Computed values

Compound	System	Functional	Remark	Ru-C bond length in the transition state (breaking bond) [angstrom]	Forming C-O bond distance at the TS [angstrom]	Modulus of the imaginary harmonic frequency of the transition structure on a rigid slab [cm-1]	net Bader charge of the adsorbate at the transition state [e]	ZPE correction to the forward barrier [eV]
reaction Ru(tmm)(CO)3* + O* → Ru(CO)3* + CH2C(CH2)CH2O* on Ru(10-15)	tmm: trimethylenemethane	rev-vdW-DF2	the saddle is only one stage's, and another may be higher; a much lower path may exist; DFT didn't follow the whole path	2.25	2.10	251	-2.04	-0.04